Calculated properties

PET-OMAD-S (machine-learned potential) predicts that RbAlO2 (Fd-3m) (+0.8% biaxial strain in the (001) plane) has a strain energy of 0.514 meV/atom and a half-trace of the in-plane stress tensor (compression negative) of 0.632 GPa.
PET-MAD-S 1.6 (machine-learned potential) predicts that AgCu2Sn (Fm-3m) (+4.5% biaxial strain in the (111) plane, other dimensions held) has a strain energy of 43.36 meV/atom and a half-trace of the in-plane stress tensor (compression negative) of 8.892 GPa.
PET-MAD-S 1.6 (machine-learned potential) gives alpha-quartz SiO2 (P3_221) (-2.4% biaxial strain in the (0001) plane) a strain energy of 4.239 meV/atom and a half-trace of the in-plane stress tensor (compression negative) of -2.312 GPa.
PET-OMAD-S (machine-learned potential) gives Ta2TiVC4 (C2/m) (-2.4% uniaxial strain along [010]) a strain energy of 7.645 meV/atom and a longitudinal stress in uniaxial tension (+) or compression (−) of -10.11 GPa.
r2SCAN predicts that anti-CdCl2-type Cs2O (R-3m) (-1.2% biaxial strain in the (0001) plane) has a strain energy of 0.851 meV/atom and a half-trace of the in-plane stress tensor (compression negative) of -0.328 GPa.
CHGNet 0.3.0 (machine-learned potential) gives TiVSi4 (P2/c) (-1% uniaxial strain along [100]) a strain energy of 0.247 meV/atom and a longitudinal stress in uniaxial tension (+) or compression (−) of -0.625 GPa.
SevenNet-0 (machine-learned potential) predicts that B2NP (R3m) (+1% biaxial strain in the (0001) plane) has a strain energy of 3.440 meV/atom and a half-trace of the in-plane stress tensor (compression negative) of 6.102 GPa.
PET-MAD-S 1.6 (machine-learned potential) gives TiNb2MoN4 (P3m1) (+0.5% biaxial strain in the (11-20) plane) a strain energy of 0.909 meV/atom and a half-trace of the in-plane stress tensor (compression negative) of 2.796 GPa.
PET-OMat-S (machine-learned potential) gives 10H-ZnS (-3% biaxial strain in the (10-10) plane) a strain energy of 15.13 meV/atom and a half-trace of the in-plane stress tensor (compression negative) of -4.012 GPa.
SevenNet-0+D3(BJ) (machine-learned potential) gives Sb2S3 (C2/m) (-3% uniaxial strain along [100]) a strain energy of 3.044 meV/atom and a longitudinal stress in uniaxial tension (+) or compression (−) of -1.429 GPa.
MACE-MPA-0+D3(BJ) (machine-learned potential) gives Hg4SeTe3 (R3m) (+1% uniaxial strain along [0001], other dimensions held) a strain energy of 0.667 meV/atom and a longitudinal stress in uniaxial tension (+) or compression (−) of 0.629 GPa.
PET-OMat-S+D3(BJ) (machine-learned potential) predicts that Sc3Ga2N5 (I4/mmm) (+1.2% biaxial strain in the (001) plane) has a strain energy of 3.528 meV/atom and a half-trace of the in-plane stress tensor (compression negative) of 4.259 GPa.